Computed values

r2SCAN run on Bi₂SbTe(10-10) slab (R-3m, no. 166), 5.3 Å film finished: E_vac − EF = 3.97 eV
PBEsol+DMFT run on Sc3Ir2Co (P-3m1), neutral Ir vacancy (site 1 of 3), 36-atom cell finished: maximum dynamically screened moment of a d shell in the paramagnetic state = 0.295 μ_B, largest unscreened (instantaneous) d-shell local moment = 1.457 μ_B